According to PBEsol, W_4/m-WO3(001) (clean surface) (most favorable adsorption geometry found, cluster unreacted with the surface) (remark: the same calculation in r2SCAN+rVV10 missed its lab check; may include a change of the surface itself; an atom lies within the surface; includes a change of depth between the clusters; rests on an intact structure that is metastable against reacting with the surface) has an E_frag (2 + 2 atoms, fragments adsorbed) of -0.10 eV.
At the rev-vdW-DF2 level, a 4-atom niobium nucleus on the surface of monolayer MoSe2 (most favorable adsorption geometry found, cluster unreacted with the surface) (remark: the same calculation in r2SCAN+rVV10 missed its lab check; rests on an intact structure that is metastable against reacting with the surface) shows an E_frag (2 + 2 atoms, fragments adsorbed) of 3.90 eV.